Crystal	Symmetry	Case	Method	Remark	¹⁷O HFC principal value A_ii (lowest in magnitude) [MHz]	¹⁷O principal hyperfine coupling constant (middle by magnitude) [MHz]	Principal component of A(¹⁷O) with the largest absolute value [MHz]	Core-polarization contribution to the ¹⁷O isotropic hyperfine coupling constant [MHz]
monoclinic hafnium oxide	#14	Si dopant on a Hf site next to an Y dopant on a Hf site, charge 0, spin 1/2, about C1 symmetry, nucleus: O with 3 Hf at 2.12 to 2.16 Å and 1 O at 2.13 Å, with the most spin	HSE06	a lower, rearranged state exists	5.79	6.23	-240	70.3
ordered Hf₀.₅Zr₀.₅O₂	#7	F dopant on an O site next to a F dopant on an O site, polar orthorhombic phase, Hf and Zr in alternate (001) planes, charge -1, spin 1/2, on the O site with 1 Hf and 2 Zr at a mean 2.11 Å and the O site with 1 Hf and 2 Zr at a mean 2.11 Å, about C1 symmetry, nucleus: O with 2 Hf at 2.04 to 2.07 Å and 2 Zr at 2.18 to 2.83 Å, 2.18 Å from the atom with the most spin	HSE06	this charge is never the stable one	0.06	-1.45	-17.8	3.48
monoclinic ZrO2	P21/c	Sc on Zr's site next to Ta on Zr's site, charge +1, spin 1/2, about C1 symmetry, nucleus: O with 3 Zr at 2.05 to 2.20 Å, 2.71 Å from the atom with the most spin	HSE06	-	-0.92	-1.35	-29.1	7.84
alpha-Al2O3	R-3c	Ga on Al's site next to Zn on Al's site, charge +1, spin 1, about C1 symmetry, nucleus: O with 3 Al at 1.89 to 2.03 Å and 1 Zn at 2.23 Å, with the most spin	HSE06	HSE06, which gave the structure, may spread the hole too far	29.4	29.6	-116	41.0
rutile GeO2	P42/mnm	Ga on Ge's site, charge 0, spin 1/2, about Cs symmetry, nucleus: O with 2 Ge at 1.97 to 2.00 Å and 1 Ga at 2.06 Å, with the most spin	HSE06	-	67.3	68.7	-301	105